Calculated properties

r2SCAN, against HSE06's band edges predicts that N on O's site in hexagonal InGaO3 (P63/mmc) has a deepest defect transition level, from the nearer of the VBM and CBM of 0.92 eV, a donor level below the CBM of 2.36 eV and an acceptor level above the VBM of 2.82 eV. r2SCAN+rVV10, against HSE06's band edges predicts that H at an interstitial site (H_i) in rhombohedral CsErS2 (R-3m) (remark: 4f levels left out) has a deepest defect transition level, from the nearer of the VBM and CBM of 1.00 eV, a donor level below the CBM of 1.00 eV and an acceptor level above the VBM of 1.99 eV. a hydrogen-like model (on r2SCAN+rVV10's band mass) gives H at an interstitial site (H_i) in 4H-tin disulfide a deepest defect transition level, from the nearer of the VBM and CBM of 0.04 eV and a donor level below the CBM of 0.04 eV. r2SCAN+rVV10, against HSE06's band edges predicts that a N atom occupying an O lattice site (NO) in orthorhombic K3OCl (Pnma) has a deepest defect transition level, from the nearer of the VBM and CBM of 0.75 eV, a donor level below the CBM of 1.67 eV and a dopant's acceptor transition level relative to the VBM of 2.40 eV. r2SCAN+rVV10, against HSE06's band edges predicts that H at an interstitial site (H_i) in rhombohedral NaSmTe2 (R-3m) (remark: 4f levels left out) has a deepest defect transition level, from the nearer of the VBM and CBM of 0.82 eV, a donor level below the CBM of 0.90 eV and an acceptor level of interstitial hydrogen above the valence-band maximum of 0.82 eV.